Crystal & Symmetry & Functional & Theoretical smallest valence-to-conduction band separation at the same k-point [eV] \\
\hline
SnSb2Te4 & R-3m & HSE06 hybrid DFT & 0.35 \\